Simulation summary

Within LDA (VWN), ThPt [Cmcm] is found to have a DOS within ~0.2 eV of EF of 0.695 states/eV per atom and a mean carrier speed at the Fermi energy of 5.181 10⁵ m/s. tetragonal BaSc2SnO6 [P4/mmm] (on the lattice of BaAl2SnO6) was studied in GGA-PBE, where its DOS within ~0.2 eV of EF equals 0.306 states/eV per atom. Within PW91, WMoCuAl5 [P4/mmm] (-1.6% biaxial strain in the (001) plane) (remark: doubtful) is found to have a DOS within ~0.2 eV of EF of 0.127 states/eV per atom. Within BLYP, GaC [P63/mmc] is found to have a DOS within ~0.2 eV of EF of 0.413 states/eV per atom. Within WC, CsCl-type cobalt monosilicide [Pm-3m] is found to have a DOS within ~0.2 eV of EF of 0.768 states/eV per atom, a spin polarisation near the Fermi level of -59.58 % and a maximum spin magnetic moment on a single atom of 0.632 μB. α-Ti [P63/mmc] (+1% uniaxial strain along [1-100]) was studied in WC, where its DOS within ~0.2 eV of EF equals 1.105 states/eV per atom. tetragonal LiScCu2O4 [P4/mmm] was studied in WC, where its DOS within ~0.2 eV of EF equals 0.205 states/eV per atom. monoclinic Cu5NiSn2 [Pm] (+0.8% uniaxial strain along [001]) was studied in LAK, where its DOS within ~0.2 eV of EF equals 0.325 states/eV per atom. Within DFT-LDA, monoclinic ZnNSe3 [C2/m] is found to have a DOS within ~0.2 eV of EF of 0.242 states/eV per atom. Within GGA-PBE, monoclinic V2Co3Cu3 [C2/m] (-4.5% uniaxial strain along [001], other dimensions held) is found to have a DOS within ~0.2 eV of EF of 0.634 states/eV per atom, an E_strained − E_unstrained of 20.46 meV/atom and an applied uniaxial stress (σ > 0 for tension) of -13.30 GPa. Within GGA-PBEsol, Rh2Bi [Fm-3m] is found to have a DOS within ~0.2 eV of EF of 0.468 states/eV per atom, a mean carrier speed at the Fermi energy of 6.305 10⁵ m/s, a VRH shear modulus G of 37.92 GPa, a modulus of elasticity (Hill average) of 105.2 GPa, an elastic stiffness c11 of 204.3 GPa and an elastic stiffness c12 of 130.9 GPa. NiAs-type MoN [P63/mmc] (+2% uniaxial strain along [1-100], other dimensions held) was studied in RPBE (remark: doubtful: the k-mesh, or the interpolation on it, may be too coarse), where its DOS within ~0.2 eV of EF equals 0.489 states/eV per atom and its mean carrier speed at the Fermi energy equals 6.641 10⁵ m/s. Within GGA-PBEsol, CsCl-type LiHg [Pm-3m] is found to have a DOS within ~0.2 eV of EF of 0.312 states/eV per atom and a mean carrier speed at the Fermi energy of 11.62 10⁵ m/s. Within GGA-PBE, tetragonal Mn5Co4Pt [P4/mmm] is found to have a DOS within ~0.2 eV of EF of 0.748 states/eV per atom, a spin polarisation near the Fermi level of 73.46 % and a maximum spin magnetic moment on a single atom of 3.210 μB. Within vdW-DF2, orthorhombic TaAg [Cmmm] (on the lattice of WAg) is found to have a DOS within ~0.2 eV of EF of 0.708 states/eV per atom and a mean carrier speed at the Fermi energy of 5.728 10⁵ m/s. Within rSCAN, hexagonal NiCuAl2 [P-6m2] is found to have a DOS within ~0.2 eV of EF of 0.358 states/eV per atom. Within GGA-PBE, RuBC [P-6m2] is found to have a DOS within ~0.2 eV of EF of 0.731 states/eV per atom, a mean carrier speed at the Fermi energy of 3.896 10⁵ m/s, a spin polarisation near the Fermi level of -6.36 % and a maximum spin magnetic moment on a single atom of 0.847 μB. Within PW91, orthorhombic Cu6AlGa [Pmm2] is found to have a DOS within ~0.2 eV of EF of 0.322 states/eV per atom. Within GGA-PBEsol, cubic InAlO3 [Pm-3m] is found to have a DOS within ~0.2 eV of EF of 0.232 states/eV per atom. Within PW91, rhombohedral MoNbN2 [R-3m] is found to have a DOS within ~0.2 eV of EF of 0.686 states/eV per atom and a mean carrier speed at the Fermi energy of 5.287 10⁵ m/s. orthorhombic Se (elemental selenium) [Pmma] (+1.2% biaxial strain in the (100) plane) was studied in GGA-PBEsol, where its DOS within ~0.2 eV of EF equals 0.480 states/eV per atom, its E_strained − E_unstrained equals 1.510 meV/atom and its avg. in-plane stress (+ = tension) equals 1.217 GPa. LiPd [Pm-3m] (on the lattice of MgPd) was studied in DFT-LDA, where its DOS within ~0.2 eV of EF equals 0.290 states/eV per atom, its mean carrier speed at the Fermi energy equals 8.335 10⁵ m/s, its VRH shear modulus G equals 14.84 GPa, its modulus of elasticity (Hill average) equals 37.58 GPa, its elastic stiffness c11 equals 32.75 GPa and its elastic stiffness c12 equals 23.76 GPa. face-centered cubic nickel was studied in r2SCAN meta-GGA, where its DOS within ~0.2 eV of EF equals 1.263 states/eV per atom, its mean carrier speed at the Fermi energy equals 3.464 10⁵ m/s, its spin polarisation near the Fermi level equals -77.60 % and its maximum spin magnetic moment on a single atom equals 0.758 μB. Experiment gives Ni (Fm-3m) an ordered moment of 0.6 μB (fcc, for Ni, 0 K, neutron diffraction). Within LAK, tetragonal Sr2TiNbO6 [P4/mmm] (+2.4% biaxial strain in the (100) plane) is found to have a DOS within ~0.2 eV of EF of 0.235 states/eV per atom.